Simulation summary

## amorphous InGaZnO4 generated with a cooling rate of 3 K/ps, O atom (neighbours Ga at 1.87 Å (which has 4 O), Zn at 1.97 Å (4 O), Zn at 2.00 Å (4 O), In at 2.20 Å (6 O)), defect-free, melt-quenched sample 7
r²SCAN ΔSCF results
remark: not checked against measurements; a learned potential made the glass
O 1s core-level binding energy shift relative to the O average in the defect-free film: 0.32 eV